Within HSE06 hybrid DFT, a Cl-for-O substitution (next to 1 Ta and 2 V) in VTaO₄ [#65] (25% Cl) is found to have a cell spin magnetic moment of 3 Bohr magnetons and a highest spin magnetic moment among all atomic sites of 2.082 Bohr magnetons.
the Fe₂BaS₄ (100) surface [#87] (7.3 Å film) was studied in DFT-LDA (remark: doubtful), where its surface energy equals 0.43 J m-2.
Within DFT (PBE), a neutral Cr-on-La antisite in LaCr2BO6 [R32] (40-atom cell, from the pure elements) is found to have a formation enthalpy of 2.95 eV.
Within r2SCAN meta-GGA, rock-salt ThN [Fm-3m] is found to have a DOS near E_F (about ±0.4 eV) of 0.443 states/eV per atom.
Within HSE06 hybrid DFT, a P-for-S substitution (site 1 of 2) in La₂SrS₂Se₂ [#9] (25% P) (remark: doubtful: a missing or small moment may come from starting with too little spin, or none) is found to have a theoretical widest band gap in the vicinity of the Fermi level of 1.336 eV, a theoretical energy gap between occupied and unoccupied states of 0.000 eV, a cell spin magnetic moment of 0.000 Bohr magnetons and a highest spin magnetic moment among all atomic sites of 0.000 Bohr magnetons.
An In-for-Ge substitution (site 3 of 6) in Ge₆SiC [#156] (1 in 24) was studied in DFT (PBEsol), where its cell parameter a equals 3.802 angstrom, its length of lattice vector c equals 12.72 angstrom, its average distance from the dopant site to its 4 nearest neighbors equals 2.529 angstrom and its lattice volume change on a per-atom basis equals 1.289 %.
AlGaInP₃ [#8] was studied in PET-OMat-S+D3(BJ) (machine-learned potential), where its ΔE_f equals -0.38 eV/atom.
A neutral vacant Si site (site 3 of 8) in GeSi₂ [#156] (36-atom cell, Si-rich) was studied in DFT (PBEsol), where its formation enthalpy equals 2.54 eV.
Within PBE+D3, the LiAgS (100) surface [#63] (6.8 Å film) is found to have a conduction band minimum below the vacuum level of 2.82 eV.
The (11-20) surface of MgCdSe2 [P3m1] (10.7 Å film) was studied in DFT-LDA, where its conduction band minimum below the vacuum level equals 4.24 eV.
Within HSE03, a P-for-Si substitution (site 4 of 7) in Ge₅Si₇ [#156] (1 in 21) (remark: doubtful: the step to a band edge, which was taken from another method's bands, may not hold here) is found to have a theoretical energy gap between occupied and unoccupied states of 0.000 eV.
the ordered Ga₀.₄Al₀.₆As (11-20) surface [#160] (4.1 Å film) was studied in DFT (PBE), where its conduction band minimum below the vacuum level equals 3.67 eV.
Sc₃InO₆ [#146] was studied in DFT (PBEsol), where its Debye temperature Θ_D from the average sound velocity equals 582.2 K.
A neutral vacant Sr site in Pd₂SrAs₂ [#139] (25-atom cell, from the pure elements) was studied in SevenNet-l3i5 (machine-learned potential) (remark: doubtful: the cell's symmetry or starting geometry may have kept it from a lower structure), where its formation enthalpy equals 3.03 eV.
the NiPdGe (001) surface [#129] (12.6 Å film) was studied in DFT (PBE), where its ⟨d_NN⟩ equals 2.451 angstrom, its film thickness (nucleus to nucleus) equals 10.45 angstrom and its minimum distance between any two atoms equals 2.385 angstrom.
Within r2SCAN meta-GGA, the AlTiN₂ (11-20) surface [#156] (9.5 Å film) is found to have a DOS near E_F (about ±0.2 eV) of 0.304 states/eV per atom.